the (102) twin boundary in C54 TiSi2, with a the shortest axis and c the longest | DFT-PBEsol (remark: not checked against measurements) | grain-boundary energy, γGB: 1.092 J m⁻²
MoO2Cl adsorbate on a Mo/Si-terminated (110) slab of tetragonal MoSi2 | optB88-vdW//rev-vdW-DF2 (remark: the same calculation in rev-vdW-DF2 missed its lab check) | adsorption energy, with more negative values meaning stronger binding: -4.44 eV | formation energy relative to Mo(s), HCl(g), H2O(g) and H2(g): -2.98 eV